DFT results

compound	system	method	remark	coverage-induced change in adsorption energy from the clean surface (positive if weaker) [eV]
NH2(ads) on Ru(0001) at a preadsorbed 1,5-COD coverage of 1.3 nm⁻²	1.59 nm² cell, cod: 1,5-cyclooctadiene	optB88-vdW//rev-vdW-DF2	the same calculation in rev-vdW-DF2 missed its lab check on clean surfaces; the clean surface's cell may differ in width	0.13